DFT results

We ran r2SCAN meta-GGA on neutral Vac(O) (site 3 of 3) in tetragonal LaO6RbRu2 in P4/mmm, no. 123 (30-atom cell) and found that its DOS near E_F (about ±0.4 eV) is 0.553 states/eV per atom and its near-E_F spin polarization is -11.26 %. When Al(Si) (site 2 of 4) in trigonal ordered Ge0.5SiSn0.5C in P3m1, no. 156 (1 in 12) is calculated with r2SCAN meta-GGA, the DOS near E_F (about ±0.4 eV) is 0.092 states/eV per atom. We ran AM05 on trigonal C2SiW in P3m1, no. 156 and found that its DOS near E_F (about ±0.4 eV) is 0.335 states/eV per atom. When monoclinic C6NbTa5 in P2/m, no. 10 is calculated with DFT (PBE), the DOS near E_F (about ±0.4 eV) is 0.317 states/eV per atom. We ran SCAN on Pd(Cu) in orthorhombic AgAl6Cu in Pmmm, no. 47 (1 in 4) (remark: doubtful) and found that its DOS near E_F (about ±0.4 eV) is 0.303 states/eV per atom. We ran PBE+D3+SOC on cubic Ga3Na in Fm-3m, no. 225 (remark: doubtful) and found that its DOS near E_F (about ±0.4 eV) is 0.282 states/eV per atom. We ran WC on Hf2Zr4CN5 in C2/m and found that its DOS near E_F (about ±0.4 eV) is 0.290 states/eV per atom. When CSi3 in P-4m2 is calculated with DFT (PBEsol), the DOS near E_F (about ±0.4 eV) is 0.149 states/eV per atom. When a neutral B vacancy in InBAl2Sb4 in Pmm2 (32-atom cell) is calculated with DFT (PBEsol), the DOS near E_F (about ±0.4 eV) is 0.256 states/eV per atom. We ran vdW-DF-C09 on orthorhombic NbReS8W2 in Pmm2, no. 25 and found that its DOS near E_F (about ±0.4 eV) is 0.338 states/eV per atom. We ran AM05 on Sc substituting for Ti in TiVFe2 in P4/mmm (under +1% of biaxial strain in the (001) plane, 12.5% Sc) and found that its DOS near E_F (about ±0.4 eV) is 0.919 states/eV per atom, its near-E_F spin polarization is 31.56 %, its total magnetic moment per cell is 4.79 Bohr magnetons and its highest spin magnetic moment among all atomic sites is 0.471 Bohr magnetons. We ran DFT (PBEsol) on Nb(Ti) in monoclinic ordered Hf0.5Ti0.5GaAs in C2, no. 5 (1 in 6) and found that its DOS near E_F (about ±0.4 eV) is 0.309 states/eV per atom. We ran r2SCAN meta-GGA on monoclinic Co3Ni3S4Sn4 in Cm, no. 8 and found that its DOS near E_F (about ±0.4 eV) is 0.588 states/eV per atom. We ran r2SCAN meta-GGA on cubic ordered Al0.25Ga0.75 in Pm-3m, no. 221 and found that its DOS near E_F (about ±0.4 eV) is 0.377 states/eV per atom. When neutral Vac(Ge) (site 4 of 4) in monoclinic CGe4Si4Sn in Cm, no. 8 (30-atom cell) is calculated with GFN1-xTB (tight binding), the DOS near E_F (about ±0.4 eV) is 0.340 states/eV per atom. We ran DFT (PBE) on a neutral C vacancy in HfC in I4/mmm (under -0.8% of biaxial strain in the (001) plane, 32-atom cell) and found that its DOS near E_F (about ±0.4 eV) is 0.186 states/eV per atom.